{"compound": "ScMgZrCu", "space_group": "P4mm", "method": "r2SCAN", "number of 3d electrons per scandium atom in filled states": 1.9, "barycentre of the filled part of the Sc 3d band referenced to the Fermi energy [eV]": -1.22, "number of 4d electrons per zirconium atom in filled states": 3.3, "barycentre of the filled part of the Zr 4d band referenced to the Fermi energy [eV]": -0.95, "number of 3d electrons per copper atom in filled states": 9.8, "barycentre of the filled part of the Cu 3d band referenced to the Fermi energy [eV]": -3.10}
{"compound": "tetragonal intermetallic Ca₂MgAg₄Al₃", "space_group": "P4̄m2, No. 115", "method": "r2SCAN", "number of 4d electrons per silver atom in filled states": 9.8, "barycentre of the filled part of the Ag 4d band referenced to the Fermi energy [eV]": -5.52, "number of 3p electrons per aluminum atom in filled states": 2.9, "barycentre of the filled part of the Al 3p band referenced to the Fermi energy [eV]": -2.34}